When Sr6Al2O (Fm-3m) is calculated with r2SCAN, the calculated bandgap is 0.00 eV.
When CuZnScSe3 (Cm) is calculated with r2SCAN, the heat of formation is -1.00 eV/atom.
We ran r2SCAN on Ti3Fe2Pd (P4/mmm) and found that its bulk elastic modulus is 189 GPa.
When La3GeS2 (C2/m) (C2/m order) is calculated with r2SCAN, the DOS near EF (about ±0.4 eV) is 0.334 states/eV per atom and the relative energy vs. Immm ordering is 9.007 meV per atom.
When Y4CoCuS2 (Amm2) (-1.5% biaxial strain in the (001) plane) is calculated with WC, the DOS near EF (about ±0.2 eV) is 0.623 states/eV per atom, the strain energy is 5.824 meV per atom and the average in-plane stress (tensile positive) is -3.163 GPa.
We ran PBEsol on Ag8Al3Ga3 (Pm) (Pm order with 29% unlike pairs) and found that its heat of formation is -0.05 eV/atom.
We ran PBEsol on CrHgO2 (R-3m) (on the lattice of CrZnO2) and found that its DOS near EF (about ±0.2 eV) is 0.292 states/eV per atom, its average band velocity magnitude at EF is 4.132 10⁵ m/s, its electron spin polarization in an energy window around EF is 66.68 % and its largest atomic spin magnetic moment is 2.463 μB.
We ran optPBE-vdW on BaHfNb2O8 (P-3m1) (remark: doubtful) and found that its direction-averaged hole mass mh (harmonic mean) is 2.975 m0.
When Pb5SnS3Te3 (P3m1) is calculated with B3LYP, the calculated bandgap is 1.18 eV.
We ran PBEsol on CoFe6 (R-3m) and found that its length of lattice vector a is 2.405 angstrom, its lattice parameter c is 41.27 angstrom, its D_calc is 9.495 g/cm³ and its average nearest-neighbour interatomic distance is 2.396 angstrom.
We ran PET-OMat-S (machine-learned potential) on HfFe5B2 (Immm) and found that its lowest optical-branch frequency at the BZ center (negative for an imaginary mode) is 100.4 1/cm.
We ran MS1 on rhombohedral LaAlO3 (R-3c) and found that its heat of formation is -3.48 eV/atom. As measured, it has a formation enthalpy of -1801.6 kJ/mol (perovskite, 298 K).